DFT results

Task: estimate the r²SCAN ΔSCF on r²SCAN+rVV10 geometries result for an F atom (bonded to Si; F-Si 1.58 Å) of intact adsorbed SiF4 on bare monoclinic ZrO2(-111) (coverage 0.75 per nm²) (remark: its lab check passed, but had no case like this; at best metastable, as a reacted form is lower).
Answer: F 1s core ionization energy (relative to the vacuum level of the surface with no adsorbate, calibrated using one experimental peak) 691.41 eV

Q: What does RPBE ΔSCF on r²SCAN+rVV10 geometries give for an F atom (bonded to Al of the surface) of the adsorbed product of the step WF6 → WF5* + F* on bare Al(111) (coverage 0.91 per nm²) (remark: its lab check passed, but had no case like this; the product may have lower forms)?
A: The F 1s BE (vs. E_F, one-point calibration to experiment) is 683.64 eV.

Q: What does PBEsol ΔSCF on r²SCAN+rVV10 geometries give for an F atom (bonded to Ge of the surface; accepting an H bond from F) of reacted F2 (split into HF (with H from the slab, with no bond to the surface) and F (on Ge)) on dimerized Ge(100) (2×1) with a monolayer of H, one on each dimer atom (coverage 0.78 per nm²) (remark: other products may be lower)?
A: The F 1s core ionization energy (relative to the vacuum level of the surface with no adsorbate, calibrated using one experimental peak) is 689.37 eV.

Q: What does HSE06 ΔSCF on r²SCAN+rVV10 geometries give for an F atom (in ClF2; bonded to Cl; F-Cl 1.64 Å) of reacted ClF3 (split into ClF2 (on O) and F (on Ti)) on clean anatase TiO2(101) (coverage 0.86 per nm²) (remark: its lab check passed, but had no case like this; other products may be lower; less sure, as electrons probably drifted into a level that the hole pulls down)?
A: The F 1s core ionization energy (relative to the vacuum level of the surface with no adsorbate, calibrated using one experimental peak) is 692.34 eV.

Task: estimate the r²SCAN ΔSCF on r²SCAN+rVV10 geometries result for an F atom (bonded to Al of the surface; accepting an H bond from O) of reacted HF (split into F (on Al) and H2O (with OH from the slab, with no bond to the surface)) on hydroxyl-covered α-Al2O3(0001) bearing 5.1 bridging and 5.1 terminal OH per nm² (coverage 0.73 per nm²) (remark: its lab check passed, but had no case like this; other products may be lower).
Answer: F 1s core ionization energy (relative to the vacuum level of the surface with no adsorbate, calibrated using one experimental peak) 691.03 eV

Task: estimate the HSE06 ΔSCF on r²SCAN+rVV10 geometries result for an F atom (bonded to Si of the surface; F-surface Si 1.61 Å) of reacted XeF2 (split into Xe (with no bond to the surface) and 2 × F (on Si)) on adsorbate-free (100) surface of Si0.5Ge0.5 with p(2×2)-ordered tilted dimers (coverage 0.82 per nm²) (remark: its lab check passed, but had no case like this; one random arrangement of the alloy; other products may be lower).
Answer: F 1s core ionization energy (relative to the vacuum level of the surface with no adsorbate, calibrated using one experimental peak) 690.28 eV

Q: What does PBEsol ΔSCF on r²SCAN+rVV10 geometries give for an F atom (bonded to Si of the surface; F-surface Si 1.61 Å) of reacted CF4 (split into CF2 (on N) and 2 × F (on Si)) on bare β-Si3N4 (0001) surface (coverage 0.67 per nm²) (remark: its lab check passed, but had no case like this; the surface is metastable, as it has a lower form; other products may be lower)?
A: The F 1s core ionization energy (relative to the vacuum level of the surface with no adsorbate, calibrated using one experimental peak) is 691.58 eV.

Q: What does r²SCAN ΔSCF on r²SCAN+rVV10 geometries give for a surface F atom (bonded to 2 Hf; 3.1 Å below the adsorbate-free surface's top heavy atom) beside intact adsorbed SiMe3(OMe) on fluorinated monoclinic HfO2(-111), with 18.3 F per nm² (coverage 0.76 per nm²) (remark: its lab check passed, but had no case like this; the surface is metastable, as it has a lower form; a bond of the surface opens)?
A: The F 1s core ionization energy (relative to the vacuum level of the surface with no adsorbate, calibrated using one experimental peak) is 693.39 eV.

Q: What does PBEsol ΔSCF on HSE06 geometries give for an added F atom (bonded to 1 Al at 1.91 Å and 1 Hf at 2.12 Å with an angle of 139°; 0.1 Å into the amorphous Al2O3 from the interface) at an O vacancy with added F (charge +1; 0.1 Å into the amorphous Al2O3 from the interface) in a stack of amorphous HfO2/amorphous Al2O3 heterostructure (remark: atoms' shifts narrowly missed their lab check; one small model of the interface; includes a wider rearrangement of the stack; atoms move off their sites)?
A: The core-level F 1s binding energy (on a scale that puts the mean O 1s line of the amorphous Al2O3 at 531 eV, calibrated to one measured line of each element) is 685.10 eV.

Task: estimate the RPBE ΔSCF on r²SCAN+rVV10 geometries result for an F atom (bonded to 3 Co of the surface) of adsorbed atomic F on adsorbate-free Co (0001) facet (coverage 1.19 per nm²) (remark: its lab check passed, but had no case like this).
Answer: F 1s BE (vs. E_F, one-point calibration to experiment) 683.77 eV

Q: What does HSE06 ΔSCF on r²SCAN+rVV10 geometries give for an F atom (bonded to Mo; F-Mo 1.81 Å; one of 2 alike) of intact adsorbed MoF6 on bare β-Ga2O3 (010) surface (coverage 0.73 per nm²) (remark: its lab check passed, but had no case like this; the surface is metastable, as it has a lower form; partly dissociated, with a bond stretched by over 18%; at best metastable, as a reacted form is lower; a bond of the surface opens; less sure, as electrons probably drifted into a level that the hole pulls down)?
A: The F 1s core ionization energy (relative to the vacuum level of the surface with no adsorbate, calibrated using one experimental peak) is 691.00 eV.

Task: estimate the r²SCAN ΔSCF on r²SCAN+rVV10 geometries result for an F atom (no bond to the surface; accepting 3 H bonds from N) of reacted HF (split into F (with no bond to the surface) and H (on N)) on GaN(10-10), with one NH2 on each top Ga and one H on each top N (coverage 1.01 per nm²) (remark: its lab check passed, but had no case like this; other products may be lower).
Answer: F 1s core ionization energy (relative to the vacuum level of the surface with no adsorbate, calibrated using one experimental peak) 686.79 eV

Task: estimate the r²SCAN ΔSCF on r²SCAN+rVV10 geometries result for an F atom (bonded to Mo; one of 3 alike) of intact adsorbed MoF6 on fluorinated wurtzite ZnO(10-10) (F coverage 11.9 nm⁻²) (coverage 0.75 per nm²) (remark: its lab check passed, but had no case like this; the surface is metastable, as it has a lower form; partly dissociated, with a bond stretched by over 18%; at best metastable, as a reacted form is lower; a bond of the surface opens; less sure, as electrons probably drifted into a level that the hole pulls down).
Answer: F 1s core ionization energy (relative to the vacuum level of the surface with no adsorbate, calibrated using one experimental peak) 691.66 eV

Task: estimate the r²SCAN ΔSCF on r²SCAN+rVV10 geometries result for an F atom (in F5W; bonded to W; F-W 1.89 Å; one of 4 alike) of the adsorbed product of the step WF6 → WF5* + F* on adsorbate-free Pd (111) facet (coverage 0.95 per nm²) (remark: its lab check passed, but had no case like this; the product may have lower forms).
Answer: F 1s BE (vs. E_F, one-point calibration to experiment) 683.61 eV

Q: What does HSE06 ΔSCF give for an added F atom (bonded to 1 Al at 1.74 Å; 0.4 Å into the amorphous SiO2 from the interface) at an O vacancy with added 2 F (charge 0; 0.2 Å into the amorphous Al2O3 from the interface) in a stack of amorphous Al2O3/amorphous SiO2 heterostructure (remark: atoms' shifts narrowly missed their lab check; one small model of the interface)?
A: The F 1s core-electron binding energy (CEBE) relative to E_v of amorphous Al2O3, after one-point calibration to experiment is 681.12 eV.

Q: What does r²SCAN ΔSCF give for an added F atom (bonded to 6 Ti at 2.19 to 2.45 Å; 1.0 Å into the electrode from the electrode's outer plane that the polarization points towards) at F on N's site (1.0 Å into the electrode from the electrode's outer plane that the polarization points towards) in a stack of TiN(111)–orthorhombic Hf0.5Zr0.5O2–TiN(111) sandwich structure with its oxygen content raised by 5.6 atoms/nm² (remark: atoms' shifts narrowly missed their lab check; one small model of the interface; the oxide has a head-to-head domain wall)?
A: The Fermi-level-referenced F 1s binding energy (calibrated with one measured line) is 687.20 eV.

Task: estimate the RPBE ΔSCF on r²SCAN+rVV10 geometries result for an F atom (bonded to 3 Mo of the surface; one of 2 alike) of reacted ClF3 (split into Cl (on Mo) and 3 × F (on Mo)) on half-monolayer (2×1) phase of O in triply coordinated sites on Mo(110) (coverage 0.89 per nm²) (remark: its lab check passed, but had no case like this; other products may be lower).
Answer: F 1s BE (vs. E_F, one-point calibration to experiment) 684.47 eV

Task: estimate the r²SCAN ΔSCF on HSE06 geometries result for an added F atom (bonded to 1 Hf at 2.11 Å and 1 Zr at 2.16 Å with an angle of 125°; 0.7 Å into the orthorhombic Hf0.5Zr0.5O2 from the interface) at an O vacancy with added F (charge -1; 0.7 Å into the orthorhombic Hf0.5Zr0.5O2 from the interface) in a stack of layer of (100)-oriented o-Hf0.5Zr0.5O2 with an amorphous SiO2 underlayer (remark: atoms' shifts narrowly missed their lab check; one small model of the interface; the alloy is an ordered stand-in).
Answer: core-level F 1s binding energy (from the valence band maximum of orthorhombic Hf0.5Zr0.5O2, calibrated to one measured line) 682.71 eV

Q: What does PBEsol ΔSCF on HSE06 geometries give for an added F atom (bonded to 1 Al at 1.74 Å; 2.1 Å into the amorphous Al2O3 from the interface) at an As dangling bond (backed by two Ga and one In) with added F (charge 0; 0.3 Å into the amorphous Al2O3 from the interface) in a stack of Al2O3 on In0.5Ga0.5As(110) (remark: atoms' shifts narrowly missed their lab check; one small model of the interface; the alloy is an ordered stand-in; the passivant doesn't stay bonded at the defect; the defect has rebonded away from its first site)?
A: The F 1s line position on the binding-energy scale (In0.5Ga0.5As VBM at zero, calibrated to one measured line) is 685.08 eV.

Task: estimate the r²SCAN ΔSCF on HSE06 geometries result for an added F atom (bonded to 1 Si at 1.58 Å; 1.5 Å into the amorphous SiO2 from the interface) at an O vacancy with added 2 F (charge 0; at the interface) in a stack of amorphous SiO2 on amorphous InGaZnO4 (model 2) (remark: atoms' shifts narrowly missed their lab check; one small model of the interface).
Answer: F 1s core-electron binding energy (CEBE) relative to E_v of amorphous InGaZnO4, after one-point calibration to experiment 684.75 eV

Task: estimate the HSE06 ΔSCF on r²SCAN+rVV10 geometries result for an F atom (in C5HF6O2; bonded to C; one of 6 alike) of reacted hexafluoroacetylacetone (enol) (split into C5HF6O2 (on In) and H (on O)) on hydroxylated bixbyite In2O3(111) substrate with 3.4 × 10¹⁴ bridging OH groups/cm² (coverage 0.56 per nm²) (remark: its lab check passed, but had no case like this; other products may be lower).
Answer: F 1s core ionization energy (relative to the vacuum level of the surface with no adsorbate, calibrated using one experimental peak) 692.61 eV

Q: What does PBEsol ΔSCF on r²SCAN+rVV10 geometries give for an F atom (bonded to C; 3.6 Å above the adsorbate-free surface's top heavy atom; one of 3 alike) of intact adsorbed hexafluoroacetylacetone (enol) on pristine GaAs(110) (coverage 0.74 per nm²) (remark: its lab check passed, but had no case like this)?
A: The F 1s core ionization energy (relative to the vacuum level of the surface with no adsorbate, calibrated using one experimental peak) is 692.25 eV.

Q: What does PBEsol ΔSCF on HSE06 geometries give for an added F atom (bonded to 1 Si at 1.60 Å; 0.4 Å into the amorphous SiO2 from the Si0.5Ge0.5/SiO2 interface at the channel's upper face) at a Si dangling bond (backed by one Ge, one O and one Si) with added F (charge 0; 0.2 Å into the Si0.5Ge0.5 from the Si0.5Ge0.5/SiO2 interface at the channel's upper face) in a stack of HfO2/SiO2 dielectric stack on the (001) surface of Si0.5Ge0.5 constrained in plane to the Si lattice constant (remark: atoms' shifts narrowly missed their lab check; one small model of the interface; the alloy is an ordered stand-in)?
A: The F 1s line position on the binding-energy scale (Si0.5Ge0.5 VBM at zero, calibrated to one measured line) is 686.02 eV.

Task: estimate the HSE06 ΔSCF on HSE06+D3(BJ) geometries result for an added F atom (bonded to 1 Hf at 1.91 Å; 1.5 Å into the amorphous HfO2 from the interface) at an O dangling bond (backed by one Hf) with F in place of the O (charge 0; 1.5 Å into the amorphous HfO2 from the interface) in a stack of a-HfO2/1L-WS2 heterostructure (remark: atoms' shifts narrowly missed their lab check; one small model of the interface).
Answer: F 1s binding energy referenced to the valence band maximum of monolayer WS2, single-line calibrated 682.49 eV